{"compound": "Li2ZrN2", "space_group": "P-3m1", "method": "r²SCAN", "energy spacing of the two uppermost valence bands [eV]": 0.00}
{"compound": "Cs2NiH4", "space_group": "I4/mmm", "method": "r²SCAN", "energy spacing of the two uppermost valence bands [eV]": 0.24}
{"compound": "C10H7Br3N2O", "space_group": "P-1", "method": "r²SCAN+rVV10", "energy spacing of the two uppermost valence bands [eV]": 0.04}
{"compound": "La2HfO5", "space_group": "C2/c", "method": "r²SCAN", "energy spacing of the two uppermost valence bands [eV]": 0.00}
{"compound": "RbAg2AsSe4", "space_group": "I222", "method": "r²SCAN+rVV10", "energy spacing of the two uppermost valence bands [eV]": 1.14}
{"compound": "Cs3NpO4(OH)2·3H2O", "space_group": "C2/c", "method": "r²SCAN", "energy spacing of the two uppermost valence bands [eV]": 0.00}
{"compound": "Na3Tl3CaCl8", "space_group": "R-3m", "method": "r²SCAN+rVV10", "energy spacing of the two uppermost valence bands [eV]": 0.27}
{"compound": "AgPaSe3", "space_group": "C2/m", "method": "r²SCAN+rVV10", "energy spacing of the two uppermost valence bands [eV]": 0.11}
{"compound": "Ba8P5At", "space_group": "I-4", "method": "r²SCAN+rVV10", "energy spacing of the two uppermost valence bands [eV]": 0.01}
{"compound": "YCo4Au3O12", "space_group": "Im-3", "method": "r²SCAN+U", "energy spacing of the two uppermost valence bands [eV]": 0.27}
{"compound": "Tl2PbBr2F2", "space_group": "I4/mmm", "method": "r²SCAN+rVV10", "energy spacing of the two uppermost valence bands [eV]": 1.80}
{"compound": "RbAlF4", "space_group": "P4/mmm", "method": "r²SCAN", "energy spacing of the two uppermost valence bands [eV]": 0.00}
{"compound": "K2ScAlO4", "space_group": "I-4", "method": "r²SCAN", "energy spacing of the two uppermost valence bands [eV]": 0.00}
{"compound": "CaCrO4", "space_group": "I41/amd", "method": "r²SCAN", "energy spacing of the two uppermost valence bands [eV]": 0.06}
{"compound": "Hg4SiS6", "space_group": "Cc", "method": "r²SCAN", "energy spacing of the two uppermost valence bands [eV]": 0.00}
{"compound": "ordered Cs0.5Rb0.375Na0.125Br", "space_group": "R-3m", "method": "r²SCAN+rVV10", "energy spacing of the two uppermost valence bands [eV]": 0.00}